Computed values

According to r2SCAN, the recoil ejection of F from the surface of (100)-oriented Si0.5Ge0.5 (2×1 reconstruction, starting termination of one H per dimer atom, subsequent HF uptake of 1.6 nm⁻²) (T = 0 K, cell area A = 1.22 nm², outward recoil ⊥ surface, F bound to 1 surface Si, height −0.23 Å relative to the topmost atom) (remark: not checked against measurements) has a frozen-atom removal energy (to take neutral F far away with every atom frozen) of 6.28 eV.
According to HSE06, F in an interstitial position (F_i) in zinc-blende ZnS (in the lowest-lying minimum on its diffusion path) (remark: not checked against measurements) has a relaxation volume (charge -1, Fermi level at the valence band top) of 7.1 Å³ and a relaxation volume (charge -1, Fermi level at the conduction band bottom) of -3.0 Å³.
According to LAK on r2SCAN geometries, a Zn atom (bonded to 4 O; 2.89 Å from the defect) at an O vacancy (charge 0; the missing O was bonded to 2 In and 2 Zn; nearest metals Zn at 1.7 Å, In at 1.8 Å, In at 2.1 Å, Zn at 2.9 Å and Zn at 3.5 Å) in indium zinc oxide (amorphous, 1 In per 2 Zn) (remark: such values missed their lab check; a learned potential made the glass; it may ionize in a larger cell) has a quadrupole coupling C_Q of ⁶⁷Zn of -28.6 MHz.
At the r2SCAN with semicore states level, a Ga atom (bonded to 4 O at 1.82 to 1.86 Å) in amorphous InGaZnO4 with a low mass density of 5.53 g cm⁻³ (defect-free quenched configuration #1) (remark: such values missed their lab check; a learned potential made the glass) shows a quadrupole coupling C_Q of ⁷¹Ga of 13.0 MHz.
At the scalar-relativistic Hartree-Fock level, a pair of neutral B and Ar atoms in vacuum (state: lowest found, energy reference: free atoms) (remark: not checked against measurements) shows an interaction energy (0.07 Å apart) of 11578.6 eV, an interaction energy (0.1 Å apart) of 6869.5 eV, an interaction energy (0.125 Å apart) of 4843.5 eV, an interaction energy (0.15 Å apart) of 3599.4 eV, an interaction energy (0.2 Å apart) of 2196.1 eV and an interaction energy (0.25 Å apart) of 1433.8 eV.
According to rev-vdW-DF2 on r2SCAN+rVV10 geometries, the reaction Ge-O + H2 → Ge-H + H-O of one molecule with one Ge-O bond in GeO2 glass (for one representative 1.74 Å Ge–O bond, attacked Ge coordinated by 4 O, leaving O by 2 Ge, Ge–O–Ge angle 126°) (remark: not checked against measurements; a learned potential made the glass) has an energy of the molecule beside the bond before it reacts (relative to the free gas and the empty glass) of -0.06 eV.
According to r2SCAN ΔSCF, C in an interstitial position (C_i) in baddeleyite (zirconia) (charge +2, atom: O with 1 C at 1.31 Å and 3 Zr at 2.27 to 2.50 Å, 1.3 Å from the defect) (remark: such values missed their lab check) has a core-level O 1s binding-energy shift (relative to the same site in the perfect crystal) of 3.46 eV, a core-level O 1s binding-energy shift (relative to the mean over O's sites in the perfect crystal) of 3.24 eV, an initial-state part of the O 1s shift (relative to the same site in the perfect crystal) of 2.97 eV and a final-state (screening) part of the O 1s shift (relative to the same site in the perfect crystal) of 0.49 eV.
At the PBEsol on HSE06 geometries level, interstitial H (charge +1; 2.2 Å into the amorphous HfO2 from the interface; nearest its centre are H at 0.0 Å, O at 1.0 Å and O at 2.1 Å) in a stack of HfO2 on (001) silicon (remark: atoms' shifts narrowly missed their lab check; one small model of the interface) shows an initial-state Hf 4f binding-energy shift caused by the defect (one atom 3.0 Å from the defect's centre) of 0.10 eV, an initial-state O 1s binding-energy shift caused by the defect (one atom 3.0 Å from the defect's centre) of 0.19 eV, an initial-state O 1s binding-energy shift caused by the defect (one atom 3.1 Å from the defect's centre, the lower in value of 2 sorts there) of 0.12 eV, an initial-state O 1s binding-energy shift caused by the defect (one atom 3.1 Å from the defect's centre, the higher in value of 2 sorts there) of 0.20 eV, an initial-state Hf 4f binding-energy shift caused by the defect (one atom 3.1 Å from the defect's centre) of 0.46 eV and an initial-state Si 2p binding-energy shift caused by the defect (one atom 3.2 Å from the defect's centre) of 0.24 eV.
According to transition-state theory on optB88-vdW//r2SCAN+rVV10, the reaction MoCp2H2 → MoH(C5H5)2* + H* (MoCp2H2 = bis(cyclopentadienyl)dihydridomolybdenum) at a full inhibitor layer of aniline (bound by aniline → C6H6N* + ½ H2; 2.6 per nm²), less one molecule per cell, on bare Mo(110) surface (supercell area 1.54 nm², p_gas = 10 Pa) (remark: not checked against measurements; with estimated vibrations) has a Arrhenius activation energy of the reaction from the adsorbed state (250 °C) of 0.64 eV, a log10 of the rate constant of the reaction from the adsorbed state in s⁻¹ (250 °C) of 6.9, a log10 of the reverse rate constant in s⁻¹ (250 °C) of 7.5 and a log10 of the reaction probability per collision (250 °C) of 0.0.
At the r2SCAN ΔSCF on r2SCAN+rVV10 geometries level, a C atom (in C5H5Co; bonded to H, 2 C and Co; one of 5 alike) of reacted CoCp(CO)2 (split into C5H5Co (on Ir) and 2 × CO (on Ir)) on pristine Ir(111) (surface concentration Γ = 0.98 nm⁻²) (remark: not checked against measurements; other products may be lower) shows a core-level C 1s binding-energy shift (relative to C bonded to H, 2 C and Co in gaseous CoCp(CO)2, after adding the adsorbate-free surface's work function) of -1.37 eV, an initial-state part of the C 1s shift (relative to C bonded to H, 2 C and Co in gaseous CoCp(CO)2, after adding the adsorbate-free surface's work function) of 0.93 eV and a final-state (screening) part of the C 1s shift (relative to C bonded to H, 2 C and Co in gaseous CoCp(CO)2, after adding the adsorbate-free surface's work function) of -2.30 eV.
At the HISS level, V_O near the nitrided SiO2/polar-face 4H-SiC interface (nitrided SiO2/4H-SiC(000-1) interface 2 (C face), 1.5 Å into the a-SiO2, site coordinated by 2 Si) (remark: one site in one model; shallow levels aren't counted) shows a stable charge with the Fermi level at the VBM of 4H-SiC of 2 e and a stable charge with the Fermi level at the CBM of 4H-SiC of 0.00 e.
According to ωB97M-V/SMD//B3LYP-D4 with no outer waters, the aqueous conversion of [SbF3(H2O)2] (roughly square pyramidal, singlet) to [SbF3] (trigonal pyramidal, singlet) (mass-balanced with liquid-phase water) (remark: not checked against measurements) has a standard Gibbs energy change at 25 °C of -6.2 kJ/mol.
According to ωB97M-V//ωB97X-D3(BJ), the gas-phase ligand exchange MoO2I2 + SiH3N(CH3)2 → MoO2(N(CH3)2)I + SiH3I (remark: not checked against measurements) has an activation enthalpy at 298 K (from separated reactants, singlet path) of 34.6 kJ/mol.
At the ωB97M-V//ωB97X-D3(BJ) level, gaseous SiI(OMe) (name: iodo(methoxo)silicon) shows a ground-state spin multiplicity of 1.
According to HSE06 ΔSCF on r2SCAN geometries, an O atom (neighbours Zn at 1.95 Å (which has 4 O), Zn at 2.02 Å (4 O), In at 2.10 Å (6 O), In at 2.19 Å (4 O); 3.03 Å from the defect) at interstitial H (charge -1; as H on metal; nearest metals Zn at 1.7 Å, In at 1.9 Å, Zn at 2.7 Å, Ga at 2.9 Å and Zn at 3.4 Å) in amorphous multicomponent oxide with In, Ga and Zn cations in a mole ratio of 1:1:2 (remark: not checked against measurements; a learned potential made the glass; usually not the lowest form at this charge; includes a lasting rearrangement of the glass; without the cell's charged background, about 0.2 eV higher per unit of positive charge) has a core-level O 1s binding-energy shift (relative to its element's mean in the defect-free film) of -0.35 eV.
According to PBE0-D3(BJ)/SMD//B3LYP-D4, Si–N bond rupture upon HF attack on the silicon nitride model compound Si(NH2)2F-NHSiH3 in aqueous media (associative attack at 1 molar etchant, with 6 more water molecules included explicitly) (remark: this method missed its lab check) has a Gibbs energy of the product complex relative to the separated reactants (25 °C) of -91.6 kJ/mol.
At the r2SCAN+rVV10 level, an unsupported 4-cation-layer Hf0.5Zr0.5O2 (001) slab cleaved from the tetragonal P42/nmc phase (indices in the a, b, c = 3.6, 3.6, 5.2 Å setting, Hf/Zr alternating plane by plane, after adsorption of 2 H2O per side per 26 Å² cell) (remark: not checked against measurements; it may have no barrier to the lower form; sensitive to the arrangement of H; only metastable) shows a mean bond length of O bound to 4 cations (at the face with the higher vacuum level) of 2.21 Å, a mean Bader charge of O bound to 4 cations (at the face with the higher vacuum level) of -1.33 e, a mean bond length of OH bound to 2 cations (at the face with the higher vacuum level) of 2.20 Å and a mean Bader charge of OH bound to 2 cations (at the face with the higher vacuum level) of -0.68 e.
At the LAK on r2SCAN geometries level, an O atom (bonded to 4 In; 2.34 Å from the defect) at interstitial H (charge -1; as a hydroxyl; nearest metals Ga at 2.4 Å, In at 2.6 Å, In at 2.6 Å, Ga at 2.8 Å and In at 2.9 Å) in amorphous In-Ga oxide (In:Ga = 2:1) (remark: such values missed their lab check; a learned potential made the glass; metals trap two of the electrons, and in HSE06 such forms are almost never as stable as charge +1) shows a quadrupole coupling C_Q of ¹⁷O of 1.74 MHz.
At the r2SCAN-D4//ωB97X-D3(BJ) level, the gas-phase dissociative electron attachment e⁻ + SnH3Ph → SnH3⁻ + Ph (remark: not checked against measurements) shows a thermochemical threshold energy at 0 K of 1.16 eV.
According to optB88-vdW//rev-vdW-DF2, SiH2OH* dissociation to SiH2* + OH* over the Ru/Si-terminated CsCl-type RuSi(110) slab (remark: the same calculation in rev-vdW-DF2 missed its lab check; the saddle is mainly another motion than the bond's breaking) has an activation barrier from the adsorbed reactant of 1.20 eV.
At the r2SCAN+rVV10 level, the reaction Si-O + HBr → Si-Br + H-O of one molecule with one Si-O bond in Si22C22O33H66 supercell representing low-k OSG (SiCOH) with one terminal methyl per Si (at one 1.64 Å bond picked for a low transition state, with the attacked Si bonded to O at 1.61, O at 1.64, O at 1.64 and C at 1.84 Å, and the leaving O to 2 Si at an angle of 127° to the bond, at the transition state) (remark: the glass is a bond-switching model) shows a Bader charge of the attacked Si of 2.97 e, a Bader charge of the leaving O of -1.49 e, a Bader charge of the molecule's Br of -0.68 e and a Bader charge of the transferred H of 0.65 e.
At the ωB97X-D3(BJ) level, gaseous AlHF (name: fluorohydridoaluminium) shows a zero-point energy of 0.200 eV.
According to r2SCAN, a Ga atom (bonded to 4 O; 3.58 Å from the defect) at an O vacancy holding one H (charge -1; as H on metal; the missing O was bonded to 2 In and 1 Ga; nearest metals In at 1.4 Å, In at 1.8 Å, Ga at 2.3 Å, Zn at 3.4 Å and Zn at 3.4 Å) in amorphous In-Ga-Zn oxide (In:Ga:Zn = 1:3:2) (remark: such values missed their lab check; a learned potential made the glass; metals trap two of the electrons, and in HSE06 such forms are almost never as stable as charge +1; the sign means little, as η is near 1) has a quadrupole coupling C_Q of ⁷¹Ga of 14.1 MHz and a field-gradient asymmetry η of 0.97.
According to PBEsol ΔSCF on HSE06 geometries, an O atom (bonded to 1 H at 0.98 Å, 1 Al at 1.92 Å and 1 Zn at 2.07 Å; bonded to the added H; 0.1 Å into the amorphous InGaZn4O7 from the interface) at C on O's site with added H (charge +4; spin moment 1 μB; 1.6 Å into the amorphous InGaZn4O7 from the interface) in a stack of Al2O3 on InGaZn4O7 (both amorphous) (remark: atoms' shifts narrowly missed their lab check; one small model of the interface; includes a wider rearrangement of the stack; a lower structure may be missing) has an initial-state part of the O 1s shift (relative to the same atom without the defect) of 1.72 eV and a final-state (screening) part of the O 1s shift (relative to the same atom without the defect) of 0.23 eV.